Calculations on a periodic (111) heterostructure of alternating BaTiO3 and BaSnO3 perovskite layers (1 and 1 cation planes in turn, stress-free, space group Fm-3m, pseudocubic axes a ≤ b ≤ c, single domain at 0 K and fixed strain) with DFT-PBEsol (remark: the same calculation in r2SCAN+rVV10 missed its lab check) yield an εr (E ⊥ layers, between ±1 MV/cm) of 32.3, a ΔP⊥ at an out-of-plane field of 1 MV/cm of 2.77 μC cm⁻² and an energy stored per unit volume at 1 MV/cm along the layer normal of 1.37 J/cm³.